Simulation summary

| Formula | Space group | Case | Functional | Remark | Defect formation energy [eV] |
|---|---|---|---|---|---|
| MgRuSi4 | Fmmm | neutral silicon on the ruthenium site (Si_Ru), vs. pure elements, 24 atoms/cell | LDA | doubtful: it includes the strain energy of another functional's geometry | 5.0 |